DFT results

Calculations on In24RhAs7Se24 (space group Cm) with r2SCAN+rVV10 yield a crystallographic density D_x of 5.44 g/cm³, an energy relative to competing phases of 77 meV atom⁻¹ and a cohesive energy E_c of 3.31 eV atom⁻¹.

Calculations on YRhO3 (space group Pnma) with r2SCAN+rVV10 yield a calculated band gap of 1.2 eV.